Computed values

4H-CSi, Na_i center, 4H polytype, +1 charge state, free-carrier scattering neglected, directionally averaged
functional: HSE06 (partly with r2SCAN force constants) + T-matrix and Boltzmann transport
remark: the same calculation in r2SCAN missed its lab check on dopants that give free carriers; the defect's scattering is probably a little low; from a small supercell, whose images affect the defect strongly
κ_lat(300 K) at a defect concentration of 1×10¹⁷ cm⁻³: 471 W/(m K)
lattice thermal conductivity κL (300 K, 1e18 defects/cm³): 467 W/(m K)
phonon contribution to the thermal conductivity at room temperature with 1 × 10¹⁹ defects per cm³: 437 W/(m K)
κph (T = 300 K, N_def = 1 × 10²⁰ cm⁻³): 315 W/(m K)
κ_lat(300 K) at a defect concentration of 1×10²¹ cm⁻³: 152 W/(m K)